First-principles data

Q: What does r2SCAN+SOC give for the (101) surface of CuAl2Se4 [I-42m] (19.1 Å film)?
A: The work function is 6.0 eV.

Task: estimate the WC result for a neutral Te-on-In antisite in a sheet of InSb2Te4 (28-atom cell).
Answer: work function 4.5 eV

Q: What does MS-B86bl give for a (110) film of Ca2YZn3 (about 8 Å thick, with Ba for the outermost Ca)?
A: The work function is 2.5 eV.

Q: What does r²SCAN give for rhombohedral Ir-Rh-Co-Al compound IrRh₂CoAl₄ (101̄0) [R3̄m, rhombohedral] (thickness t = 4.8 Å)?
A: The work function is 4.6 eV.

Task: estimate the PBEsol result for A15 Cr (111) (thickness t = 5.5 Å).
Answer: work function 4.2 eV
Measurements on Cr (α, bcc, Im-3m) find a work function of 4.5 eV.

Task: estimate the HISS result for hexagonal Pd-Sn compound PdSn (101̄0) [P6₃/mmc, hexagonal] (thickness t = 14.1 Å).
Answer: work function 4.3 eV

Task: estimate the HSE06 result for a neutral vacant Sn site (site 2 of 2) in a sheet of SnBiSbTe₄ (28 atoms/cell).
Answer: work function 5.3 eV

Q: What does PBEsol give for tetragonal Ba-Ir-Pd-In compound BaIrPdIn₂ (100) [P4/nmm, tetragonal] (thickness t = 7.0 Å)?
A: The work function is 3.7 eV.

Q: What does r2SCAN+rVV10 give for AlB2-type CrB₂ (112̄0) (thickness t = 7.4 Å) (remark: doubtful)?
A: The work function is 5.7 eV.
Experimentally, CrB2 (P6/mmm) has a work function of 3.36 eV (probably effective work function, thermionic emission).

Q: What does LDA give for a (100) film of platinum tin selenide PtSnSe (approximately 9 Å thick, with Pb on the outermost Sn sites)?
A: The work function is 4.8 eV.

Q: What does r²SCAN give for rhombohedral La-In-Ga compound La₄InGa₂ (101̄1) [R3̄m, rhombohedral] (thickness t = 8.9 Å)?
A: The work function is 2.8 eV.

Q: What does HSE06 give for orthorhombic Au-Cu-Ga compound Au₄CuGa (010) [Cmmm, orthorhombic] (thickness t = 16.3 Å)?
A: The work function is 4.8 eV.

Task: estimate the WC result for orthorhombic Pd-Sn compound Pd₅Sn (110) [Cmme, orthorhombic] (thickness t = 9.1 Å).
Answer: work function 5.0 eV

Q: What does r²SCAN give for hexagonal Hf-Zr compound Hf₂Zr₇ (101̄0) [P6̄2m, hexagonal] (thickness t = 22.4 Å)?
A: The work function is 4.2 eV.

Q: What does BEEF-vdW give for monoclinic lanthanum cobalt nitride La₆Co₂N (010) [C2/m, monoclinic] (thickness t = 7.7 Å)?
A: The work function is 2.6 eV.

Task: estimate the r²SCAN result for the (100) surface of CoNi3 [Imm2] (7.3 Å film).
Answer: work function 4.2 eV